We ran r²SCAN+rVV10 on SrCaIBr3 [Pc] and found that its formation energy from the elements is -2.22 eV per atom.